DFT results

* BiSbS3, two-dimensional (2D) nanosheet, +1.6% biaxial strain in its plane: BLYP calculated smallest direct gap 1.448 eV
* TaNb3P4 (space group Cc), Cc order with 38% unlike pairs: WC (remark: doubtful: it includes the strain energy of another functional's geometry) energy relative to the C2 order 0.075 meV/atom
* PtIrGeSi (space group P21/m), -4.5% uniaxial strain along [010], other dimensions held: DFT (PBEsol) density of states within about 0.2 eV of the Fermi level 0.183 states/eV per atom, energy relative to the unstrained cell 29.30 meV/atom, uniaxial stress, positive in tension -13.90 GPa
* Pt5Rh2Ru7 (space group P3m1): DFT (PBEsol) density of states within about 0.4 eV of the Fermi level 1.172 states/eV per atom